Calculated properties

We ran r²SCAN on the (21-30) surface plane of hexagonal iridium tin antimonide (Ir2SnSb) (P-6m2, no. 187) and found that its surface energy is 1.4 J/m².
We ran r²SCAN on the (11-1) surface of AuHf2(PO4)3 (C2) and found that its surface energy is 0.8 J/m².
When a (1 0 0)-oriented triclinic Na4Li3Ag2Mg3Te8 surface (P1, no. 1) is calculated with r²SCAN, the surface energy is 0.3 J/m².
When a (1 1 1)-oriented cubic intermetallic ScHfOs2 surface (Fm-3m, no. 225) is calculated with r²SCAN, the surface energy is 2.8 J/m².
When the (0001) surface plane of trigonal zirconium titanium tungsten sulfide (Zr3Ti3W4S20) (P3, no. 143) is calculated with r2SCAN+rVV10, the surface energy is 0.1 J/m².
When a (2 -1 0)-oriented triclinic Zn4InAsSe4 surface (P1, no. 1) is calculated with r2SCAN+rVV10, the surface energy is 0.6 J/m².
We ran r²SCAN on the (1 2 1) surface plane of tetragonal palladium platinum selenide (PdPtSe2) (P4_2/m, no. 84) and found that its surface energy is 0.8 J/m².
When the (1 1 1) surface plane of monoclinic magnesium chromium vanadium nitride (Mg2CrVN4) (P2/m, no. 10) is calculated with r²SCAN, the surface energy is 1.0 J/m².
We ran r²SCAN on a (0 1 1)-oriented orthorhombic intermetallic HfNiAl surface (Imma, no. 74) (no spin) and found that its surface energy is 2.2 J/m².
We ran r²SCAN on the (131) surface of BeZrI6 (Cm) and found that its surface energy is 0.1 J/m².
We ran r²SCAN on the (01-14) surface of Pd5ZnAl5 (P3m1) and found that its surface energy is 1.4 J/m².
We ran r2SCAN+rVV10 on a (10-13)-oriented trigonal Sr7Mg2Sb2Te6 surface (P-3m1, no. 164) and found that its surface energy is 0.6 J/m².